Simulation summary

[DFT (PBE)] AlNaK2As2 in Ibam: V/N = 28.0 Å^3/atom
[DFT (PBE)] Os3Ru in Imm2: V/N = 14.1 Å^3/atom
[MACE-MPA-0 (machine-learned potential)] Nb2ZrCaO8 in C2: V/N = 12.3 Å^3/atom
[DFT-LDA] Ga3InAs4 in P-4m2: V/N = 23.4 Å^3/atom